Simulation summary

DFT-PBE gives a surface of HO–Si–Si–CH₃ dimers strained by +1.5% a sum of the strain and steric energies of 0.11 eV per dimer and an ionisation potential of 3.93 eV.

DFT-PBE gives a +1% strained surface of F–Si–CH₂–Si–CH₃ dimers a sum of the strain and steric energies of 0.51 eV per dimer and an ionisation potential of 4.34 eV.

DFT-PBE gives the H–Si–S–Si–OCH₃ dimer configuration under +2% strain a sum of the strain and steric energies of 0.04 eV per dimer and an ionisation potential of 4.32 eV.

DFT-PBE gives NC–Si(O)–Si–H dimers a sum of the strain and steric energies of 1.19 eV per dimer and an ionisation potential of 7.13 eV.